## NaAlS2 [P-3m1, trigonal]
PET-OMat-S (machine-learned potential) results
remark: without LO-TO splitting
highest-frequency Γ mode without LO–TO splitting: 441 cm⁻¹

## SrZn2F6 [P-31m], -2% uniaxial strain along [1-100]
r2SCAN meta-GGA results
remark: without LO-TO splitting
highest-frequency Γ mode without LO–TO splitting: 452 cm⁻¹

## La2Ru3Fe [R-3m]
DFT (PBEsol) results
remark: without LO-TO splitting
highest-frequency Γ mode without LO–TO splitting: 240 cm⁻¹

## Al2B [P-3m1, trigonal], on the lattice of Al2C
rVV10 results
remark: without LO-TO splitting
highest-frequency Γ mode without LO–TO splitting: 620 cm⁻¹